Computed values

| Formula | Symmetry | Theory | Result |
|---|---|---|---|
| LiCuO2 | P21/c | r²SCAN+U | bulk modulus B 88 GPa |
| Mg2Ge2O4(O2) | Pmma | DD-RSH-CAM with spin-orbit coupling | offset of the lowest direct gap above the band gap calculated with DD-RSH-CAM 0.07 eV |